{"compound": "BaSr3Cu", "space_group": "Pm-3m", "method": "r²SCAN", "unscreened free-carrier plasma energy ħω_p [eV]": 2.45, "lowest plasmon excitation energy [eV]": 6.87, "−ε1/ε2 at 633 nm": 0.86, "solar absorptance αs (opaque) [%]": 38, "VLT (10 nm film) [%]": 55, "average interband dielectric loss factor ε″ over the 800–2500 nm band": 28}
{"compound": "trigonal BiCoPdO6", "space_group": "P-31c", "method": "r2SCAN+U", "dip position in the reflection spectrum [nm]": 610, "reflectance at the local minimum of the reflection spectrum [%]": 21}